ωB97M-V//ωB97X-D3(BJ) gives gaseous VEt4 (name: tetraethylvanadium) a V 3d share of the orbital emptied by vertical ionization of 93 % and a root-mean-square radius of the orbital emptied by vertical ionization of 1.1 Å.